compound, theory, remark, hole barrier [eV]
GaN covered by amorphous Sc0.7Er0.3O1.5, r²SCAN with hybrid band edges, a learned potential made the glass; 4f levels left out, 1.06